C2H3AuClN (P21/m) by HSE06+D3(BJ) -> theoretical band-gap energy 4.38 eV